DFT results

[DFT (r2SCAN)] Zn7GaCrSn3ON11 [Pmn21], (010) surface, no spin: surface energy σ = 0.9 J/m^2
[DFT (r2SCAN)] karrooite (MgTi2O5) [Cmcm], (100) surface: surface energy σ = 0.7 J/m^2
[r2SCAN+U] Cu2Ta4O11 (copper tantalum oxide) [C2/c, No. 15], (10-1) face: surface energy σ = 1.0 J/m^2
[DFT (r2SCAN)] K2TiMoN4 (potassium titanium molybdenum nitride) [Pca2_1, No. 29], (100) face: surface energy σ = 1.6 J/m^2
[DFT (r2SCAN)] TaVIr2Ge2 (tantalum vanadium iridium germanide) [I-42d, No. 122], (112) face (remark: may be polar): surface energy σ = 2.1 J/m^2
[DFT (r2SCAN)] TaCuSi (tantalum copper silicide) [P4/nmm, No. 129], (001) face: surface energy σ = 2.1 J/m^2
[r2SCAN+rVV10] V2WO8 (vanadium tungsten oxide) [Cm, No. 8], (201) face (remark: may be polar): surface energy σ = 0.8 J/m^2
[r2SCAN+rVV10] (111)-oriented KSbS2 surface [C2/c, No. 15]: surface energy σ = 0.3 J/m^2